Calculated properties

bare tetragonal W2N(001), of the β-Mo2N type, surface W atom (bonded to 3 N; 2.2 Å below the surface's top heavy atom; one of 16 alike)
functional: RPBE ΔSCF on r2SCAN+rVV10 geometries
remark: its lab check passed, but had no case like this; the surface is metastable, as it has a lower form
core-level W 4f7/2 binding-energy shift (relative to the substrate's own line): -0.19 eV